Simulation summary

| Compound | Case | Functional | Remark | Result |
|---|---|---|---|---|
| H-terminated Ge(110) | reaction Si3H8(g) + H* → Si2H5* + SiH4(g) (exchange with a surface group; the molecule's Si atom gives one of its own H atoms to the leaving group, and takes the surface's) at a surface Ge atom, 1.36 nm² surface cell | RPBE//r²SCAN+rVV10 | not checked against measurements | adsorption energy of the reactant before it reacts (negative values mean binding) 0.23 eV; energy change on going from the separated reactants to the separated products -0.03 eV; energy of the adsorbed products relative to the separated reactants, before desorption 0.08 eV; desorption energy of the volatile product -0.11 eV |
| the gas-phase dissociative ionization e⁻ + TiCp(OMe) → TiCp + OCH3⁺ (rearranged) + 2 e⁻ | - | B2GP-PLYP-D3(BJ)//ωB97X-D3(BJ) | not checked against measurements; a ground state's spin is unsure | thermochemical threshold at 0 K 12.26 eV |